{"formula": "LiAg3O2", "sg": "Ibam", "case": "neutral Li vacancy, 24-atom cell, from the pure elements", "xc": "DFT-LDA", "remark": "doubtful: it includes the strain energy of another functional's geometry", "defect formation enthalpy ΔH_f [eV]": 4.0}
{"formula": "ZnSiN2 (zinc silicon nitride)", "sg": "R3m", "case": "(11-20) face, 6.1 Å film", "xc": "DFT (PBE)", "electron affinity χ [eV]": 4.2}